Calculated properties

TASK predicts that Mg3Au2Ag2 (11-20) (space group R-3m) (9.2 Å thick layer) has an E_vac − EF of 3.78 eV.
PBEsol predicts that beryllium diphosphide (001) (space group P41212) (4.2 Å thick layer) has a conduction band minimum below the vacuum level of 4.16 eV.
MACE-MPA-0 (machine-learned potential) predicts that Nb2Pd (space group Fmmm) has an average volume per atom of 17.0 Å3/atom.
HISS predicts that RbTlS (110) (space group C2/m) (8.4 Å thick layer) has a theoretical smallest direct gap of 1.928 eV.